Simulation summary

We ran DFT-r2SCAN on an O atom (bonded to 1 In, 1 Ga and 1 Zn; 2.74 Å from the defect) at interstitial H (charge +1; as a hydroxyl; nearest metals Zn at 2.4 Å, In at 2.5 Å, In at 2.7 Å, In at 2.7 Å and Zn at 3.6 Å) in amorphous InGaZnO4 of low density (5.24 g/cm³) (remark: not checked against measurements; a learned potential made the glass; without the cell's charged background, about 0.2 eV higher per unit of positive charge; with the core hole its sign may differ) and found that its initial-state O 1s binding-energy shift (relative to its element's mean in the defect-free film) is 0.18 eV and its initial-state O 1s binding-energy shift (relative to the same atom without the defect) is 0.45 eV.